r2SCAN predicts that h-BN-like Al$_{0.75}$Sc$_{0.25}$N with 6.25% Hf and 2.08% compensating vacancies on the cation sublattice, constrained to be planar (stress-free, one quasi-random Al32Sc12Hf3N48 cell) (remark: not checked against measurements) has an energy relative to the wurtzite phase of 90.1 meV per formula unit.

r²SCAN+rVV10 gives layered hexagonal (held flat) GaN with Hf on 6.25% of the cation sites and compensating vacancies on 2.08% of the cation sites (stress-free, one quasi-random Ga44Hf3N48 cell) (remark: not checked against measurements) an energy relative to the wurtzite phase of 381.3 meV per formula unit.

r²SCAN+rVV10 predicts that rock salt AlN with Zn on 12.5% of the cation sites and Si on 12.5% of the cation sites (stress-free, one quasi-random Al36Zn6Si6N48 cell) (remark: this method missed its lab check) has an energy relative to the wurtzite phase of 428.9 meV per formula unit.

r²SCAN+rVV10 gives B1-phase AlN with Sc occupying 20.8% of cation sites (stress-free, one quasi-random Al38Sc10N48 cell) (remark: this method missed its lab check) an energy relative to the wurtzite phase of 180.4 meV per formula unit.